Computed values

Crystal	Symmetry	System	Theory	Magnetic moment [μ_B/atom]
SrMnZrN₃(110) surface	P2₁/m	thickness t = 9.0 Å	HSE	0.28
GdIn	R-3m	-	HSE03	3.64